DFT results

r²SCAN on HSE06 geometries run on beta-SiC, C_Si–B_Si pair, 3C polytype, charge 0, spin 1/2, about Cs symmetry, nucleus: Si with 4 C at 1.88 to 1.92 Å, 4.32 Å from the atom with the most spin (remark: the isotropic part lacks core polarization) finished: isotropic ²⁹Si hyperfine coupling a = -12.4 MHz, axial ²⁹Si hyperfine coupling b (A∥ = a + 2b) = -1.97 MHz